Computed values

[HISS] V_O with 2 added F near the a-La2O3/a-HfO2 interface, 0.5 Å from interface 1 on the amorphous HfO2 side (remark: one site in one model; shallow levels aren't counted; includes a wider rearrangement of the stack; its depth differs with its charge): thermodynamically stable charge state with EF at the valence band maximum of amorphous La2O3 = 4 e, thermodynamically stable charge state for EF at the a-La2O3 CBM = 0.00 e
[TASK] oxygen vacancy near the a-La2O3/a-SiO2 interface, 2.2 Å deep in the a-La2O3 layer measured from interface 2, bonded to 4 La (remark: one site in one model; shallow levels aren't counted; a lower structure may be missing): thermodynamically stable charge state with EF at the valence band maximum of amorphous La2O3 = 2 e, thermodynamically stable charge state for EF at the a-La2O3 CBM = 0.00 e